Zr in place of one Ni atom in the top plane of the ferromagnetic Ni(100) surface; rev-vdW-DF2; vertical position of Zr above the clean surface's outermost atoms 0.41 angstrom; deviation of the zirconium atom from the regular lattice position 0.41 angstrom; Zr–Ni NN distance 2.53 angstrom; Bader charge of the zirconium atom 1.37 e; magnetic moment change of the slab -3.6 μB; maximum relaxation distance of any host atom 0.04 angstrom